Simulation summary

Calculations on LaIn5Al [P4/mmm] with r²SCAN yield a PDOS(EF) of lanthanum 5d orbitals per eV per atom of La of 0.50, a PDOS(EF) of lanthanum 4f orbitals per eV per atom of La of 0.19, a PDOS(EF) of indium 5s orbitals per eV per atom of In of 0.10, a PDOS(EF) of indium 5p orbitals per eV per atom of In of 0.32 and a PDOS(EF) of aluminum 3p orbitals per eV per atom of Al of 0.13. With r²SCAN, we obtain for CuZnSe2 [R3m] a PDOS(EF) of copper 3d orbitals per eV per atom of Cu of 0.57, a PDOS(EF) of zinc 3d orbitals per eV per atom of Zn of 0.024 and a PDOS(EF) of selenium 4p orbitals per eV per atom of Se of 0.58. Calculations on Ba6PSe2Br3 [C2/m] with r2SCAN+rVV10 yield a PDOS(EF) of barium 5d orbitals per eV per atom of Ba of 0.62, a PDOS(EF) of phosphorus 3p orbitals per eV per atom of P of 0.040, a PDOS(EF) of selenium 4p orbitals per eV per atom of Se of 0.027 and a PDOS(EF) of bromine 4p orbitals per eV per atom of Br of 0.027. With r²SCAN, we obtain for YbAsS [Pnma] a PDOS(EF) of ytterbium 5d orbitals per eV per atom of Yb of 0.11, a PDOS(EF) of ytterbium 4f orbitals per eV per atom of Yb of 3.48, a PDOS(EF) of arsenic 4s orbitals per eV per atom of As of 0.020, a PDOS(EF) of arsenic 4p orbitals per eV per atom of As of 0.32 and a PDOS(EF) of sulfur 3p orbitals per eV per atom of S of 0.14. With r²SCAN, we obtain for Hf5Sn2C3 [R-3m] a PDOS(EF) of hafnium 5d orbitals per eV per atom of Hf of 0.36, a PDOS(EF) of tin 5s orbitals per eV per atom of Sn of 0.022, a PDOS(EF) of tin 5p orbitals per eV per atom of Sn of 0.20 and a PDOS(EF) of carbon 2p orbitals per eV per atom of C of 0.054. With r²SCAN, we obtain for Y3As2P [P-3m1] a PDOS(EF) of yttrium 4d orbitals per eV per atom of Y of 0.080, a PDOS(EF) of arsenic 4s orbitals per eV per atom of As of 0.00, a PDOS(EF) of arsenic 4p orbitals per eV per atom of As of 0.076 and a PDOS(EF) of phosphorus 3p orbitals per eV per atom of P of 0.060. Calculations on Zn3In2Ga4 [Fmmm] with r²SCAN yield a PDOS(EF) of zinc 3d orbitals per eV per atom of Zn of 0.009, a PDOS(EF) of indium 5s orbitals per eV per atom of In of 0.12, a PDOS(EF) of indium 5p orbitals per eV per atom of In of 0.28, a PDOS(EF) of gallium 4s orbitals per eV per atom of Ga of 0.10 and a PDOS(EF) of gallium 4p orbitals per eV per atom of Ga of 0.31. Calculations on Fe6CoPt12 [R-3] with r²SCAN yield a PDOS(EF) of iron 3d orbitals per eV per atom of Fe of 0.87, a PDOS(EF) of cobalt 3d orbitals per eV per atom of Co of 0.97 and a PDOS(EF) of platinum 5d orbitals per eV per atom of Pt of 0.40. With r²SCAN, we obtain for NaIr3B2 [P6/mmm] a PDOS(EF) of iridium 5d orbitals per eV per atom of Ir of 0.59 and a PDOS(EF) of boron 2p orbitals per eV per atom of B of 0.12. With r²SCAN, we obtain for Rh3InPbS2 [R-3m] a PDOS(EF) of rhodium 4d orbitals per eV per atom of Rh of 0.30, a PDOS(EF) of indium 5s orbitals per eV per atom of In of 0.048, a PDOS(EF) of indium 5p orbitals per eV per atom of In of 0.14, a PDOS(EF) of lead 6s orbitals per eV per atom of Pb of 0.15, a PDOS(EF) of lead 6p orbitals per eV per atom of Pb of 0.056 and a PDOS(EF) of sulfur 3p orbitals per eV per atom of S of 0.12. Calculations on MgPt3Zn2 [P4/mmm] with r²SCAN yield a PDOS(EF) of platinum 5d orbitals per eV per atom of Pt of 0.15 and a PDOS(EF) of zinc 3d orbitals per eV per atom of Zn of 0.008. Calculations on Sc4Co [I41/amd] with r²SCAN yield a PDOS(EF) of scandium 3d orbitals per eV per atom of Sc of 0.95 and a PDOS(EF) of cobalt 3d orbitals per eV per atom of Co of 0.28.